DFT results

Crystal	Symmetry	Method	Result
CsAuAmSe3	#63	r2SCAN+rVV10	magnitude of the Au spin magnetic moment with spin-orbit coupling 0.16 Bohr magnetons; magnitude of the Am spin magnetic moment with spin-orbit coupling 5.55 Bohr magnetons; magnitude of the Se spin magnetic moment with spin-orbit coupling 0.18 Bohr magnetons
SrNi2Ir	#59	r2SCAN	colour parameter L* 78; a* value 1; b* value 2; chroma (C*ab) 2
CaNiIn2	Cmcm	r2SCAN	reflectance (λ = 450 nm) 54 %; reflectance (λ = 550 nm) 51 %; reflectance (λ = 633 nm) 48 %; reflectance (λ = 650 nm) 48 %
Sr2CrPt3As4	#115	r2SCAN	Cr quadrupolar coupling constant CQ (absolute value) 5.16 MHz; max. NQR freq. (Cr) 2.94 MHz
C11H16Cl2CuN4	#2	r2SCAN+rVV10	45 component of the elastic stiffness tensor in Voigt notation -2.8 GPa; 46 component of the elastic stiffness tensor in Voigt notation 2.7 GPa; 56 component of the elastic stiffness tensor in Voigt notation -3.2 GPa
UIrS4	#10	r2SCAN+rVV10	in-plane electron effective mass 7.5 m_0; electron density-of-states effective mass 14 m_0; electron effective density of states (Nc) at room temperature 1.3e+21 per cm³; ΔE to next CB (same spin) 0.06 eV; effective mass of holes 24 m_0; in-plane hole effective mass 17 m_0
Hf3NiGe3	#12	r2SCAN	electronic density of states N(EF) with SO coupling 0.43 per eV per atom
KPuO(AsO4)	#15	r2SCAN+U	energy above the ground-state hull 14 meV/atom; volumetric mass density 5.59 g/cc
CaAg2Zn9	R-3m	r2SCAN	mean atomic volume 15.8 Å³/atom
Bi2InSe4	#166	r2SCAN+rVV10	Vzz(Bi) -5.71 ×10²¹ V/m²; η of the EFG at Bi 0.00; Bi quadrupolar coupling constant CQ (absolute value) 58.3 MHz; max. NQR freq. (Bi) 9.71 MHz; Vzz(In) 0.59 ×10²¹ V/m²; η of the EFG at In 0.00
ZnGaF6	#148	r2SCAN	electron occupation of the 3d subshell per zinc atom 9.7; centroid of the occupied Zn 3d PDOS (E_VBM = 0) -4.30 eV; electron occupation of the 4s subshell per gallium atom 0.4; centroid of the occupied Ga 4s PDOS (E_VBM = 0) -5.40 eV; electron occupation of the 4p subshell per gallium atom 0.5; centroid of the occupied Ga 4p PDOS (E_VBM = 0) -3.17 eV
Y3Mg2Pt3	#193	r2SCAN	mean atomic volume 21.7 Å³/atom
Ru3Rh	#194	r2SCAN	imaginary part of the interband dielectric function at 0.5 eV 93; imaginary part of the interband dielectric function at 0.75 eV 54; imaginary part of the interband dielectric function at 1 eV 46; imaginary part of the interband dielectric function at 1.25 eV 55; imaginary part of the interband dielectric function at 1.5 eV 50; imaginary part of the interband dielectric function at 2 eV 55
ZnGaAlTeSe3	#1	r2SCAN+rVV10	24 component of the elastic stiffness tensor in Voigt notation -5.2 GPa; 25 component of the elastic stiffness tensor in Voigt notation -0.3 GPa; 26 component of the elastic stiffness tensor in Voigt notation 2.8 GPa; 34 component of the elastic stiffness tensor in Voigt notation -4.5 GPa; 35 component of the elastic stiffness tensor in Voigt notation -4.0 GPa; 36 component of the elastic stiffness tensor in Voigt notation 0.1 GPa
strontium gallate (SrGa2O4)	#122	r2SCAN	heat of formation -2.36 eV atom⁻¹
Y3S4	#139	r2SCAN	average Bader volume of Y 14.7 Å³; average Bader volume of S 30.4 Å³